Computed values

| Compound | Symmetry | System | Method | Remark | Result | observed |
|---|---|---|---|---|---|---|
| C15 CaNi2 | Fd-3m | - | DFT (PBEsol) | - | DOS near E_F (about ±0.4 eV) 0.791 states/eV per atom | - |
| ordered Al0.125In0.125Ga0.75N | P1 | - | WC | doubtful: it includes the strain energy of another functional's geometry | formation energy per atom -0.5 eV per atom | - |
| V2FePd | P4/mmm | - | DFT (PBE) | - | formation energy per atom -0.2 eV per atom | - |
| A15 Ta3Au | - | - | DFT (PBE) | doubtful | DOS near E_F (about ±0.4 eV) 1.088 states/eV per atom | - |
| ordered In0.5Ga0.5Se | P4/mmm | As_Se (next to 2 Ga and 4 In), 1-in-16 replacement | r2SCAN meta-GGA | - | lattice parameter a 4.024 Å; unit-cell parameter c 5.636 Å; ⟨d_NN⟩ (dopant site, 6-fold coordination) 2.765 Å; relative change in mean atomic volume -0.937 % | - |
| ordered Hf0.8Ti0.2N | I4/mmm | - | DFT (PBEsol) | - | lattice parameter a 3.151 Å; unit-cell parameter c 22.28 Å | - |
| CuBiOTe (100) surface | P4/nmm | 4.0 Å slab | DFT-LDA | - | DOS near E_F (about ±0.2 eV) 0.130 states/eV per atom | - |
| TiSiO4 | Cmmm | (100) surface, 9.5 Å film | revTPSS | - | computed bandgap 0.8 eV | - |
| 1T-SnSe2 | P-3m1 | sheet, 2 layers | rev-vdW-DF2 | - | electron affinity (EA) 5.6 eV | SnSe2 (P-3m1): electron affinity = 5.18 eV (n-type) |
| PbSnO2 (lead tin oxide) | P4mm | sheet, 2L | rev-vdW-DF2 | doubtful | electron affinity (EA) 4.5 eV | - |
| Fe4Co intermetallic | C2/m | - | EAM (force field) | - | volume per atom 12 Å³/atom | - |
| HfZrGeSnO8 | I-4 | neutral H interstitial, 24-atom cell | DFT (PBE) | - | computed gap between the highest occupied and lowest unoccupied levels 1.127 eV | - |